Computed values

one Cl2 molecule on free-standing monolayer h-BN with a ten-atom hole (two fused rings) whose 8 rim atoms each carry one H, the relaxed defect's two sides differ, and one is called the upper
functional: transition-state theory on RPBE-D3(0) on r²SCAN+rVV10 geometries
remark: not checked against measurements; the molecule can also react with the sheet; rough, by a factor of ten or more; no tunnelling
per-pore rate of crossing the membrane barrier as log₁₀(r/s⁻¹), from the free gas at 25 °C and 1 bar: 5.7
per-pore rate of crossing the membrane barrier as log₁₀(r/s⁻¹), from the free gas at 400 °C and 1 bar: 5.6

single H2O molecule on pristine unsupported hexagonal BL SiO2
functional: transition-state theory on RPBE-D3(0) on r²SCAN+rVV10 geometries
remark: not checked against measurements; rough, by a factor of ten or more; no tunnelling
per-pore rate of crossing the membrane barrier as log₁₀(r/s⁻¹), from the free gas at 25 °C and 1 bar: -2.5
per-pore rate of crossing the membrane barrier as log₁₀(r/s⁻¹), from the free gas at 400 °C and 1 bar: 1.6

one H2S molecule on free-standing graphene with a single-ring six-atom vacancy cluster edged by 6 C-H groups (one H per rim carbon)
functional: transition-state theory on HSE06-D3(BJ) on r²SCAN+rVV10 geometries
remark: not checked against measurements; rough, by a factor of ten or more; no tunnelling
per-pore rate of crossing the membrane barrier as log₁₀(r/s⁻¹), from the free gas at 25 °C and 1 bar: -47.5
per-pore rate of crossing the membrane barrier as log₁₀(r/s⁻¹), from the free gas at 400 °C and 1 bar: -18.8